Simulation summary

r2SCAN+rVV10 gives BaLaSbO [P4/nmm] a D_calc of 6.00 g/cm^3, an E_hull (compound itself excluded from the hull) of 58 meV per atom, a cohesive energy of the solid of 5.34 eV/atom and a DOS at EF of 0.15 per eV per atom.
hybrid DFT (HSE06) gives Ba2HfSe4 [Cmce] a calculated electronic band gap of 1.79 eV.
r2SCAN+D3 gives Mg(OH)₂·H₂O [C2] a formation energy from the elements of -1.55 eV/atom.
r2SCAN+U predicts that MnRbCl₄ [Cm] has a D_calc of 2.62 g/cm^3.
DFT (r2SCAN) predicts that Be₂MgO₃ [Cmc2₁] has a volume of 8.2 Å³ per atom.
r2SCAN+U gives CrGeO₄ [I4₁/a] a max. atomic moment of 1.82 Bohr magnetons, a magnetization of 0.41 T and a ferromagnetic stabilization energy relative to the lowest competing magnetic order of 35.4 meV per magnetic atom.
HSE06+D3 predicts that NaSbTeSe [Pm] has a calculated Eg (direct) of 0.33 eV, a D_calc of 5.24 g/cm^3 and an E_hull (compound itself excluded from the hull) of 11 meV per atom.
DFT (r2SCAN) gives CoKH₈ [I4̄m2] a volume of 9.8 Å³ per atom.